DFT results

## orthorhombic Cs₂NbTe₃ in Cmcm
r2SCAN+rVV10 results
5p orbital population per Cs atom (occupied states): 6.0
band center ε_5p − E_VBM of occupied Cs states: -9.22 eV
4d orbital population per Nb atom (occupied states): 4.1
band center ε_4d − E_VBM of occupied Nb states: -2.24 eV
5s orbital population per Te atom (occupied states): 1.8
band center ε_5s − E_VBM of occupied Te states: -10.84 eV

## Ir2AuZn8 in Cmmm
r2SCAN results
5d orbital population per Ir atom (occupied states): 8.6
occupied Ir 5d band center relative to the Fermi level: -2.87 eV
5d orbital population per Au atom (occupied states): 9.8
occupied Au 5d band center relative to the Fermi level: -5.41 eV
3d orbital population per Zn atom (occupied states): 10
occupied Zn 3d band center relative to the Fermi level: -7.56 eV

## monoclinic C₁₂H₈N₂O₄S in C2/c
r2SCAN+rVV10 results
2p orbital population per N atom (occupied states): 1.9
band center ε_2p − E_VBM of occupied N states: -8.21 eV
3p orbital population per S atom (occupied states): 3.8
band center ε_3p − E_VBM of occupied S states: -2.90 eV

## monoclinic C₁₈H₁₅NO₅ in Cc
r2SCAN+rVV10 results
2p orbital population per N atom (occupied states): 3.7
band center ε_2p − E_VBM of occupied N states: -5.24 eV

## monoclinic EuI₃O₉ in P2₁/c
r2SCAN results
2p orbital population per O atom (occupied states): 4.9
band center ε_2p − E_VBM of occupied O states: -2.25 eV

## hexagonal ScZrCd₆ in P-6m2
r2SCAN results
3d orbital population per Sc atom (occupied states): 2.3
occupied Sc 3d band center relative to the Fermi level: -1.42 eV
4d orbital population per Zr atom (occupied states): 3.9
occupied Zr 4d band center relative to the Fermi level: -1.52 eV
4d orbital population per Cd atom (occupied states): 10
occupied Cd 4d band center relative to the Fermi level: -9.20 eV

## orthorhombic Y₂Si₃ in Cmcm
r2SCAN results
4d orbital population per Y atom (occupied states): 2.3
occupied Y 4d band center relative to the Fermi level: -2.50 eV
3p orbital population per Si atom (occupied states): 2.9
occupied Si 3p band center relative to the Fermi level: -4.05 eV

## orthorhombic Zr₃V₂Ga₆ in Pmmn
r2SCAN results
4d orbital population per Zr atom (occupied states): 3.1
occupied Zr 4d band center relative to the Fermi level: -2.05 eV
3d orbital population per V atom (occupied states): 3.9
occupied V 3d band center relative to the Fermi level: -1.44 eV
4s orbital population per Ga atom (occupied states): 1.1
occupied Ga 4s band center relative to the Fermi level: -6.60 eV

## monoclinic C₁₃H₁₀FNO in P2₁
r2SCAN+rVV10 results
2p orbital population per N atom (occupied states): 3.7
band center ε_2p − E_VBM of occupied N states: -6.27 eV
2p orbital population per F atom (occupied states): 5.3
band center ε_2p − E_VBM of occupied F states: -6.69 eV

## rhombohedral Y₃MnRh₈ in R3m
r2SCAN results
4d orbital population per Y atom (occupied states): 2.0
occupied Y 4d band center relative to the Fermi level: -2.59 eV
3d orbital population per Mn atom (occupied states): 5.4
occupied Mn 3d band center relative to the Fermi level: -3.56 eV
4d orbital population per Rh atom (occupied states): 8.3
occupied Rh 4d band center relative to the Fermi level: -2.57 eV

## C7H7Cl5Ru in P-1
r2SCAN+rVV10 results
4d orbital population per Ru atom (occupied states): 6.6
band center ε_4d − E_VBM of occupied Ru states: -1.74 eV
2p orbital population per C atom (occupied states): 3.0
1s orbital population per H atom (occupied states): 0.7
band center ε_1s − E_VBM of occupied H states: -6.79 eV
3p orbital population per Cl atom (occupied states): 5.2

## Na2NpTe3 in C2/m
r2SCAN+rVV10 results
6d orbital population per Np atom (occupied states): 2.3
5f orbital population per Np atom (occupied states): 4.0
band center ε_5f − E_VBM of occupied Np states: -0.77 eV
5s orbital population per Te atom (occupied states): 1.7
band center ε_5s − E_VBM of occupied Te states: -9.74 eV
5p orbital population per Te atom (occupied states): 4.7